{"compound": "Al2F2GeO4", "space_group": "#62", "method": "r²SCAN", "mean electron effective mass [electron masses]": 0.46}
{"compound": "CaRuIrC2 (calcium ruthenium iridium carbide)", "space_group": "#119", "method": "r²SCAN", "bulk modulus [GPa]": 129}
{"compound": "intermetallic Hf3Pd2Al7", "space_group": "#166", "method": "r²SCAN", "interband ε2 (3 eV)": 18, "interband ε2 (5 eV)": 10}
{"compound": "intermetallic LaMgNiAl", "space_group": "#38", "method": "r²SCAN", "elastic constant (C44) [GPa]": 36.7, "elastic constant (C55) [GPa]": 40.6, "elastic constant (C66) [GPa]": 63.3}
{"compound": "ordered Rb0.5Li0.5NdMo2O8", "space_group": "#15", "method": "r²SCAN", "remark": "4f levels left out", "gap slope with pressure [meV/GPa]": -36.7, "calculated gap slope with log volume [eV]": 1.74, "calculated least direct gap slope with log volume [eV]": 1.28, "hydrostatic bulk modulus [GPa]": 47.5}
{"compound": "La2BiSb (lanthanum bismuth antimonide)", "space_group": "#166", "method": "r²SCAN+rVV10", "interband ε2 (3 eV)": 11, "interband ε2 (5 eV)": 10}
{"compound": "CmCoH4", "space_group": "Cmcm", "method": "HSE06", "calculated band gap [eV]": 1.31}
{"compound": "Al9Fe2O24Si4", "space_group": "#12", "method": "r²SCAN+U", "bulk modulus [GPa]": 197}
{"compound": "BaSrAsH", "space_group": "P63mc", "method": "r²SCAN", "r2SCAN gap without the coupling [eV]": 2.07}
{"compound": "B2FrO6Ta", "space_group": "#31", "method": "r²SCAN", "hole mass (along c) [m_e]": 1.8, "hole mass (along a) [m_e]": 2.8, "hole mass (along b) [m_e]": 4.7}
{"compound": "La4Sb3Se", "space_group": "#13", "method": "r²SCAN+rVV10", "band centre from the Fermi level (filled shells, Sb 5p) [eV]": -2.28, "electrons per atom (filled shells, Se 4p)": 4.6, "band centre from the Fermi level (filled shells, Se 4p) [eV]": -4.05}
{"compound": "C18H17NO4", "space_group": "P21", "method": "HSE06", "calculated band gap [eV]": 3.24}
{"compound": "RbTl2InCl6 (rubidium thallium indium chloride)", "space_group": "#148", "method": "r²SCAN+rVV10 shifted to the HSE06 gap", "onset of direct absorption at 1 per μm [eV]": 5.06, "calculated onset above band gap [eV]": 0.24, "onset of direct absorption at 10 per μm [eV]": 5.17, "direct absorption at 589 nm [per μm]": 0.00, "efficiency of an ideal solar cell 0.5 μm thick by direct absorption [%]": 0.0}
{"compound": "RbMgZnBr5 (rubidium magnesium zinc bromide)", "space_group": "#15", "method": "r²SCAN+rVV10", "volume [Å³ per atom]": 30.6}
{"compound": "C13H16ClNOS", "space_group": "P-1", "method": "r²SCAN+rVV10", "distance to the next valence band [eV]": 0.00}
{"compound": "LiCrCl4 (lithium chromium chloride)", "space_group": "#74", "method": "r²SCAN+U", "hole mass (along a) [m_e]": 0.83}
{"compound": "Zr4O5N2", "space_group": "P1", "method": "r²SCAN", "elastic constant (C24) [GPa]": 1.7, "elastic constant (C25) [GPa]": -2.5, "elastic constant (C26) [GPa]": 27.8, "elastic constant (C34) [GPa]": -5.9, "elastic constant (C35) [GPa]": -0.1, "elastic constant (C36) [GPa]": -28.2}
{"compound": "Ba2YPd3Sb4 (barium yttrium palladium antimonide)", "space_group": "#115", "method": "r²SCAN+rVV10", "field gradient Vzz (Ba) [×10²¹ V/m²]": 4.27, "field gradient's asymmetry (Ba)": 0.19, "quadrupole coupling size (Ba) [MHz]": 24.4, "highest NQR line (Ba) [MHz]": 12.3, "field gradient Vzz (Y) [×10²¹ V/m²]": 1.25, "field gradient's asymmetry (Y)": 0.00}
{"compound": "Cs2ScInBr6 (cesium scandium indium bromide)", "space_group": "#148", "method": "r²SCAN+rVV10 shifted to the HSE06 gap", "refractive index at long wavelengths": 1.93, "electronic permittivity": 3.73, "refractive index at 589 nm": 2.02, "birefringence at long wavelengths": 0.028, "birefringence at 589 nm": 0.031, "Abbe number": 12}
{"compound": "intermetallic Sc3Zr", "space_group": "#11", "method": "r²SCAN", "log moment slope with log volume": 0.04, "hydrostatic bulk modulus [GPa]": 64.1}
{"compound": "Cs3K2TlF6 (cesium potassium thallium fluoride)", "space_group": "#12", "method": "HSE06", "calculated least direct gap [eV]": 5.60, "calculated band gap with spin-orbit coupling [eV]": 5.10, "calculated least direct gap with spin-orbit coupling [eV]": 5.25}
{"compound": "holmium sesquioxide (Ho2O3)", "space_group": "#164", "method": "r²SCAN", "mean electron effective mass [electron masses]": 0.82}
{"compound": "Co2FeF6", "space_group": "P42/mnm", "method": "r²SCAN+U", "elastic constant (C11) [GPa]": 127, "elastic constant (C12) [GPa]": 109, "elastic constant (C13) [GPa]": 94.1, "elastic constant (C33) [GPa]": 198, "elastic constant (C44) [GPa]": 36.3, "elastic constant (C66) [GPa]": 89.3}
{"compound": "At6Fr2GdLi", "space_group": "#225", "method": "r²SCAN+rVV10", "electrons per atom (filled shells, Gd 5d)": 1.9, "band centre from the valence band top (filled shells, Gd 5d) [eV]": -2.27, "electrons per atom (filled shells, Gd 4f)": 7.1, "band centre from the valence band top (filled shells, Gd 4f) [eV]": -4.94, "electrons per atom (filled shells, At 6p)": 5.5, "band centre from the valence band top (filled shells, At 6p) [eV]": -1.37}
{"compound": "intermetallic Fe2HfSn", "space_group": "#225", "method": "r²SCAN", "states at the Fermi level [per eV per atom]": 0.56}
{"compound": "Ba2Cu3O6", "space_group": "P2/m", "method": "r²SCAN", "electron density of states mass [m_e]": 2.4, "effective density of conduction states at 300 K [per cm³]": 9.3e+19, "distance to the next conduction band of its spin [eV]": 0.09, "hole mass [m_e]": 4.2, "hole density of states mass [m_e]": 5.2, "effective density of valence states at 300 K [per cm³]": 3e+20}
{"compound": "CeS3 (cerium sulfide)", "space_group": "#63", "method": "r²SCAN+rVV10", "mean electron effective mass [electron masses]": 16.00}
{"compound": "Ra3GaN3", "space_group": "P63/m", "method": "r²SCAN+rVV10", "permittivity at 633 nm (ε1)": 6.8, "permittivity at 633 nm (ε2)": 3.3}
{"compound": "GaCr2O6 (gallium chromium oxide)", "space_group": "#136", "method": "r²SCAN", "mean spins with what they induce (Cr) [μB]": 1.5}
{"compound": "Br2Cl2NiRb2", "space_group": "#65", "method": "r²SCAN+U+rVV10", "quadrupole coupling size (Ni) [MHz]": 63.8, "highest NQR line (Ni) [MHz]": 32.0, "field gradient Vzz (Br) [×10²¹ V/m²]": 19.8, "field gradient's asymmetry (Br)": 0.68, "quadrupole coupling size (Br) [MHz]": 148, "highest NQR line (Br) [MHz]": 79.5}
{"compound": "Cu5MoCl12 (copper molybdenum chloride)", "space_group": "#12", "method": "r²SCAN+U+rVV10", "electrons per atom (filled shells, Cu 3d)": 9.5, "band centre from the Fermi level (filled shells, Cu 3d) [eV]": -3.86, "electrons per atom (filled shells, Mo 4d)": 4.5, "band centre from the Fermi level (filled shells, Mo 4d) [eV]": -3.75, "electrons per atom (filled shells, Cl 3p)": 5.5, "band centre from the Fermi level (filled shells, Cl 3p) [eV]": -3.56}
{"compound": "H2K2O5Ru", "space_group": "#19", "system": "99Ru Mössbauer spectrum", "method": "r²SCAN", "isomer shift against Ru metal (Ru) [mm/s]": 0.36, "quadrupole coupling (Ru) [mm/s]": -0.80, "field gradient Vzz (Ru) [×10²¹ V/m²]": -10.4, "field gradient's asymmetry (Ru)": 0.52}